Ce2CuInPt in Pmc21, no. 26 by r2SCAN => ΔH_mix relative to Ce2Pt2In (P4/mbm) and Ce2Cu2In (P4/mbm) -23.26 meV atom⁻¹